Computed values

| Crystal | Symmetry | Theory | Volume [Å³ per atom] |
|---|---|---|---|
| B2 Rh5 Ta3 | #127 | DFT (PBE) | 13.6 |
| Li1 Mg1 Sn1 | #216 | DFT (PBE) | 25.3 |